Simulation summary

α-cristobalite SiO2(101) surface with 4.9 single silanol groups per nm², C atom (in C5H15N2O3Sn; bonded to 3 H and O) of the adsorbed product of the step O-SnMe(NMe2)2* + O3 → O-Sn(NMe2)2(OOOMe)* (earlier: SnMe(NMe2)3 binds at O-H and loses NMe2 as HNMe2), at a coverage of 0.61/nm² by HSE06 ΔSCF on r2SCAN+rVV10 geometries (remark: its lab check passed, but had no case like this; the product may have lower forms) => BE(C 1s) relative to E_vac of the surface prior to adsorption (single-line experimental calibration) 292.02 eV